Simulation summary

Formula; Case; Theory; Remark; Log10 of the uptake rate on hydroxylated Si over that on SiOCH (150 °C); Log10 of the uptake rate on hydroxylated Si over that on SiOCH (250 °C); Log10 of the uptake rate on hydroxylated Si over that on SiOCH (350 °C)
Si(100)-(2×1), with one OH and one H on each dimer, and every OH on the same side of the row versus methylated amorphous SiO2 (a model of SiOCH), with 2.8 Si-CH3 and 1.4 OH per nm²; "initial uptake of bis(ethylcyclopentadienyl)ruthenium after the inhibitor (dimethylamino)trimethylsilane (100 Pa; a full layer wherever it stays), precursor at 10 Pa"; transition-state theory on r²SCAN+rVV10 (no better than guessing on published processes); "this method missed its lab check on sticking probabilities; first steps on ideal surfaces, not a film's selectivity; one patch of a glass that a learned potential made; the slab may have a lower form; this approach missed its lab check on selectivity; uptake on hydroxylated Si may be too low"; -53.1; -44.4; -38.2